First-principles data

TiNbC (P3m1), (10-12) surface plane by r²SCAN => E_surf 2.22 J m-2
Zr5Al3 (I4/mcm), (210) surface plane by r²SCAN => E_surf 1.88 J m-2
NbV2C2 (R-3m), (01-15) surface plane by r²SCAN => E_surf 2.03 J m-2
GdIn (P4/mmm), (211) surface plane by r²SCAN (remark: perhaps lowered by a distortion) => E_surf 0.98 J m-2
BaAgP (P6_3/mmc), (10-13) surface plane by r²SCAN => E_surf 0.73 J m-2
2H delafossite CuCoO2, (21-30) surface plane, NSP calculation by r²SCAN+U+rVV10 => E_surf 1.99 J m-2
double perovskite NaLa2RuO6, (011) surface plane by r²SCAN => E_surf 1.03 J m-2
Ti6Ge5 (Ibam), (001) surface plane by r²SCAN+rVV10 => E_surf 1.94 J m-2
La2IrO6 (P2_12_12_1), (120) surface plane by r²SCAN => E_surf 0.89 J m-2
Ti4BeN2 (Cmcm), (130) surface plane by r²SCAN => E_surf 2.09 J m-2
Er2InTe (R-3m), (10-14) surface plane by r²SCAN => E_surf 0.68 J m-2
TbIrGa3 (Pnma), (101) surface by r²SCAN => E_surf 1.29 J m-2